* otherwise H-covered Si(001)-2×1, reaction GeH2* → Ge* + H2(g) (elimination from an adsorbed fragment; the group's H leaves with one of its own H atoms) bridging neighbouring atoms of two dimers in one row (Si and Si), 2.36 nm² cell: transition-state theory on r2SCAN+rVV10 (remark: not checked against measurements) lg(k/s⁻¹) at 400 °C 2.0, lg(k/s⁻¹) at 600 °C 4.7, lg(k/s⁻¹) at 800 °C 6.5, lg(k/s⁻¹) at 1000 °C 7.6